{"compound": "polar orthorhombic (Pca21) HfO2 with La on 6.25% of the cation sites and Mo on 3.12% of the cation sites", "system": "stress-free, one quasi-random Hf29La2MoO64 cell, uniform polarization reversal with the polar and spacer layers swapping roles", "method": "r2SCAN+rVV10", "remark": "not checked against measurements; another path to the same state is lower", "switching barrier [meV per formula unit]": 75.7}
{"compound": "methylated amorphous SiO2 with 2.8 Si-CH3/nm² and 1.4 OH/nm² (model of SiOCH)", "system": "reaction [C2H3O2]* + Ru(dmbd)(CO)3 → [C2H3O2]Ru(dmbd)(CO)2* + CO (Ru(dmbd)(CO)3 = tricarbonyl(2,3-dimethylbutadiene)ruthenium) at a full inhibitor layer of acetic acid (bound by AcOH + OH* → C2H3O2* + H2O; 0.7 per nm²), 1.45 nm² supercell", "method": "optB88-vdW//r2SCAN+rVV10", "remark": "not checked against measurements; one patch of a glass that a learned potential made; the slab may have a lower form", "reaction energy (from the separated reactants to the adsorbed products) [eV]": 0.89, "reaction energy (from the separated reactants to the separated products) [eV]": 0.80}
{"compound": "AlN(10-10), with one NH2 on each top Al and one H on each top N", "system": "reaction N-AlCl2* + H → N-AlCl* + HCl (ligand's removal by a hydrogen atom; following N-H* + AlCl3 → N-AlCl2* + HCl; the grafted Al is bonded to one N and two NH2 of the surface), 0.93 nm² cell", "method": "r2SCAN+rVV10", "H-Cl distance at the transition state (a bond that the reaction forms) [Å]": 1.40, "Al-Cl distance at the transition state (a bond that the reaction breaks) [Å]": 2.84, "lower bound on the transition state's imaginary frequency [cm-1]": 85}
{"compound": "Si(OEt)4 adsorbed on bare Ru(0001)", "system": "coverage 0.99 per nm², intact", "method": "r2SCAN+rVV10", "shortest bond from adsorbate O to surface Ru [Å]": 2.31, "largest change in C-O bond length on adsorption [Å]": 0.031, "largest change in Si-O bond length on adsorption [Å]": 0.014, "largest change in C-C bond length on adsorption [Å]": -0.010}
{"compound": "single gas-phase pair of neutral Rb and Hf atoms", "system": "spin treatment: unrestricted, state: lowest found", "method": "scalar-relativistic LDA", "remark": "unlike r2SCAN's", "net number of unpaired spins (0.5 Å apart)": 1}
{"compound": "O vacancy near the interface of orthorhombic Hf0.5Zr0.5O2(100) on amorphous Al2O3", "system": "0.0 Å into the amorphous Al2O3 from interface 1, total charge 0, reaction: among the atoms of the O vacancy + H2, a step that breaks Al-H and Al-H and forms Zr-H and Hf-H", "method": "r2SCAN+rVV10 + transition-state theory with a kT/h prefactor", "remark": "one path at one site in one model; a more direct path may be much lower; a higher saddle may be missing; more than one step, with one saddle converged; not checked against measurements", "log10 of the zero-point-corrected forward rate per second (at 125 °C)": 0.5, "log10 of the zero-point-corrected forward rate per second (at 400 °C)": 5.8}
{"compound": "ruthenium monoaluminide", "space_group": "Pm-3m, No. 221", "system": "freestanding 2.95-nm-thick (110)-oriented thin film, 14 layers of atoms, upper face decorated with ordered hydrogen adatoms (7.9 nm⁻²), J ∥ [001], T = 300 K", "method": "r²SCAN", "remark": "not checked against measurements; a slightly lower magnetic state may exist", "ballistic conductance per width [G₀/nm]": 43.2, "ballistic conductance per cross-sectional area [×10¹⁵ S/m²]": 1.13, "ratio to the bulk's ballistic conductance per area": 0.895, "ratio to the bulk's conductivity (at the same constant relaxation time)": 0.752}
{"compound": "4H-carborundum", "space_group": "P63mc, No. 186", "system": "Cl at the C position (Cl_C), 4H polytype, charge +2, spin 1/2, on the hexagonal site of C, about Cs symmetry, nucleus: C with 4 Si at 1.83 to 1.91 Å, 1.83 Å from the atom with the most spin", "method": "HSE", "principal ¹³C hyperfine value (smallest in size) [MHz]": 24.9, "principal ¹³C hyperfine value (middle in size) [MHz]": 25.1, "principal ¹³C hyperfine value (largest in size) [MHz]": 30.0, "core-polarization part of the isotropic ¹³C hyperfine coupling [MHz]": 0.20}
{"compound": "surface reaction MoO(OH)Br2(ads) + H(ads) → MoOBr2(ads) + H2O(ads) on Mo(110)", "method": "harmonic transition-state theory on r2SCAN+rVV10//rev-vdW-DF2", "remark": "the same calculation in rev-vdW-DF2 missed its lab check on barriers; only an estimate, as no saddle converged; further bonds break past the saddle", "log10 of the forward rate constant in s⁻¹ (200 °C, per site at unit coverages)": -3.2, "log10 of the forward rate constant in s⁻¹ (300 °C, per site at unit coverages)": -0.4, "log10 of the forward rate constant in s⁻¹ (400 °C, per site at unit coverages)": 1.6, "log10 of the backward rate constant in s⁻¹ (300 °C, per site at unit coverages)": 11.7}
{"compound": "an intermediate of the gas-phase ligand exchange Ir(acac)(CO)2 + Al(CH3)2Cl → IrCl(CO)2 + Al(acac)(CH3)2", "system": "singlet, with both the old and the new bonds; acac: acetylacetonate", "method": "ωB97X-D3(BJ)", "entropy at 298 K and 1 bar relative to the separated reactants [J/(mol K)]": -182.7, "total Hirshfeld charge on the first reactant's atoms [e]": 0.12}
{"compound": "the reaction CH3C* → CH3* + C* on Al/Rh-terminated RhAl(110)", "method": "harmonic transition-state theory on optB88-vdW//rev-vdW-DF2", "remark": "the same calculation in rev-vdW-DF2 missed its lab check on barriers", "log10 of the forward rate constant in s⁻¹ (200 °C)": -7.6, "log10 of the forward rate constant in s⁻¹ (300 °C)": -4.1, "log10 of the forward rate constant in s⁻¹ (400 °C)": -1.7, "log10 of the backward rate constant in s⁻¹ (300 °C, per site at unit coverages)": 6.1}
{"compound": "AlH2(ads) on Rh(111)", "method": "rev-vdW-DF2", "remark": "a bond is so stretched that an adsorbate may be little more than its pieces", "net Bader charge on the adsorbate [e]": 1.08, "work function change on adsorption (one adsorbate per 1.01 nm²) [eV]": -0.05, "highest harmonic wavenumber of the adsorbate [cm-1]": 1879}
{"compound": "H interstitial in amorphous Ga-Zn-O (Ga:Zn = 2:1)", "method": "r²SCAN", "remark": "a learned potential made the glass; not checked against measurements; some of its traps are shallow in r2SCAN, and may ionise in a larger cell", "standard deviation over sites of the energy as a hydroxyl beside two trapped electrons less that as a hydride (charge -1) [eV]": 0.37}
{"compound": "first transition state in the aqueous cleavage of the Si-B bond of SiH2(OH)-BH3⁻ (a cluster model of boron-doped silicon) by water", "system": "3 further explicit waters, in pure water, direct path with no adduct; at this point: H transfer", "method": "B3LYP-D4/C-PCM", "Si-B distance (bond to the leaving group) [Å]": 2.016, "magnitude of the imaginary frequency [cm-1]": 518}
{"compound": "dissociative electron capture by gaseous MoOCl to give MoCl⁻ and atomic oxygen", "method": "PBE0-D3(BJ)//ωB97X-D3(BJ)", "remark": "not checked against measurements; a ground state's spin is unsure", "thermochemical threshold energy at 0 K [eV]": 4.82}
{"compound": "interstitial H near the a-HfO2/a-InGaZn4O7 interface", "system": "6.4 Å from interface 2 in a-InGaZn4O7, bonded to 1 O for q = +1 and to 1 Ga for q = -1", "method": "HSE", "remark": "one site in one model; shallow levels aren't counted", "stable charge across the gap of amorphous InGaZn4O7 [e]": 1}